crystal; symmetry; system; theory; remark; result
hexagonal La₂O₃; -; hafnium at the lanthanum position adjacent to hafnium at the lanthanum position, charge -1, spin 1/2, about C1 symmetry, nucleus: O with 4 La at 2.31 to 2.57 Å, part of the defect, 5.09 Å from the atom with the most spin; HSE; "this charge is never the stable one; the cell is far too small for this state"; "¹⁷O isotropic hyperfine coupling constant -2.54 MHz; anisotropic part b of the ¹⁷O hyperfine interaction (A∥ = a_iso + 2b) -0.17 MHz; ¹⁷O quadrupole coupling constant -1.08 MHz; quadrupolar asymmetry parameter ηQ 0.16; atomic spin population (Voronoi partitioning) 0.003 electrons"
AlN(10-10), with one NH2 on each top Al and one H on each top N; -; reaction N-H* + AlH3(NMe3) → N-AlH2(NMe3)* + H2 (first ligand exchange), 0.93 nm² cell; RPBE//r2SCAN+rVV10; "not checked against measurements; other bonds change too"; "reaction energy after byproduct desorption, relative to the separated reactants -0.75 eV; reaction energy from isolated reactants to adsorbed products (before desorption) -0.74 eV; desorption energy of the gas-phase product -0.01 eV"
ZrSi2; Cmcm; free-standing 1.73 nm thick (010) film, 11 atomic layers, both faces Si-terminated and cut 2.14 Å above the next Zr layer, 300 K, current along [100]; PBEsol + non-self-consistent spin-orbit coupling on rescaled r2SCAN geometries; not checked against measurements; "ballistic electrical conductance per unit width with a rigid -0.2 eV shift of the Fermi level 12.9 G₀/nm; ballistic electrical conductance per unit width with a rigid -0.1 eV shift of the Fermi level 12.2 G₀/nm; ballistic electrical conductance per unit width with a rigid +0.1 eV shift of the Fermi level 11.0 G₀/nm; ballistic electrical conductance per unit width with a rigid +0.2 eV shift of the Fermi level 11.1 G₀/nm"
tetragonal CuAl₂; I4/mcm; randomly placed Ni atoms on Cu sites, 19% of Cu sites, equivalent to 6.2 per 100 total lattice sites; r2SCAN on PBEsol geometries; -; density of states at the Fermi level 0.36 states/(eV atom)
corundum (Al₂O₃); -; carbon at the oxygen position adjacent to zinc at the aluminum position, charge 0, spin 1/2, about C1 symmetry, nucleus: Al with 5 O at 1.87 to 1.98 Å and 1 C at 1.94 Å, 1.94 Å from the atom with the most spin; HSE; "this charge is never the stable one; the isotropic part lacks core polarization"; "aluminum-27 A-tensor principal value closest to zero -36.7 MHz; intermediate-magnitude principal value of the ²⁷Al hyperfine tensor -37.5 MHz; aluminum-27 A-tensor principal value with the largest magnitude -38.5 MHz"
gaseous Pt(O2CH)2; -; name: bis(formato)platinum; binary-encounter-Bethe (BEB) theory on G0W0 levels//ωB97X-D3(BJ); not checked against measurements; "maximum total electron-impact ionization cross section 16.8 Å²; electron energy at the ionization cross section maximum 88 eV"
SiH₄* → SiH₃* + H* on Ru/Si-terminated RuSi(110) (CsCl-type) with 8.2 Cl per nm² already adsorbed; -; surface cell area 0.97 nm²; RPBE//rev-vdW-DF2; "the surface itself rearranges; the layer has a lower arrangement that the search missed; the layer rearranges into a higher form than its reference, and a lower one may exist; the search may have missed a lower arrangement of the layer; the reactant is unbound in this method, so this means little"; activation energy (Ea) relative to the adsorbed reactant state 0.41 eV
elementary step CHF₂* + * → CF₂* + H* on Rh(100); -; -; harmonic transition-state theory on optB88-vdW//rev-vdW-DF2; the same calculation in rev-vdW-DF2 missed its lab check on barriers; "lg(k_fwd/s⁻¹) at 200 °C 10.2; lg(k_fwd/s⁻¹) at 300 °C 10.6; lg(k_fwd/s⁻¹) at 400 °C 10.8; log₁₀(k_−1/s⁻¹), reverse step, per site with θ = 1 for each reacting adsorbate, T = 300 °C 5.7"
trigonal Ni₂Al₃; P3̄m1; randomly placed C atoms on Ni sites, 15% of Ni sites, equivalent to 6.0 per 100 total lattice sites; GGA-PBEsol; "many defects may have changed form on relaxing; a cell changed shape, which a film might not allow"; density of states at the Fermi level 0.30 states/(eV atom)
gas-phase dissociative ionization e⁻ + CoF(iPr-amd) → CoF + iPr-amd⁺ (rearranged) + 2 e⁻; -; iPr-amd: N,N'-diisopropylacetamidinato; PBE0-D3(BJ)//ωB97X-D3(BJ); "not checked against measurements; a ground state's spin is unsure"; minimum energy thermochemically required for the reaction at 0 K 9.63 eV
ZrSiO4; I41/amd; F on O's site next to interstitial H, charge -1, spin 1/2, about C1 symmetry, nucleus: F with 1 Si at 1.96 Å, 1 H at 2.03 Å and 2 Zr at 2.25 to 2.30 Å, part of the defect, 2.3 Å from the atom with the most spin; HSE; in a test radical the isotropic part was over 25% off the all-electron value; "smallest-magnitude ¹⁹F HFC tensor principal component -0.48 MHz; principal value of A(¹⁹F) with the second-largest magnitude -8.12 MHz; ¹⁹F hyperfine A-tensor eigenvalue with the largest absolute value 33.9 MHz; core contribution to the ¹⁹F Fermi-contact hyperfine coupling -1.50 MHz"
amorphous In-Ga-Zn oxide (In:Ga:Zn = 10:1:1); -; "In atom (bonded to 6 O; 3.49 Å from the defect) at interstitial H (charge -1; as H on metal; nearest metals In at 1.8 Å, Zn at 2.7 Å, In at 2.9 Å, In at 3.3 Å and Ga at 3.3 Å)"; HSE06 on r2SCAN geometries; "such values missed their lab check, which had only other elements; a learned potential made the glass; the structure isn't a minimum in HSE06; usually not the lowest form at this charge"; indium-115 quadrupolar coupling C_Q -416 MHz